First-principles data

RbNiI3 [P6_3/mmc]; r²SCAN+rVV10; maximum magnetic moment on an individual atom: 1.34 Bohr magnetons; magnetization: 0.00 T; min(E_non-FM) − EFM: -152 meV per magnetic atom
Tl2Cd3PoTe3 [P21/m]; HSE06; theoretical direct gap Eg^dir: 1.04 eV